DFT results

r²SCAN gives Sc4GaPSe2 [P2/m, no. 10] an interband imaginary permittivity ε″ at 3 eV of 9.1 and an interband imaginary permittivity ε″ at 5 eV of 7.8. HSE gives the cesium calcium cadmium bromide Cs4CaCd3Br12 [Im-3m, no. 229] a calculated E_gap of 2.9 eV.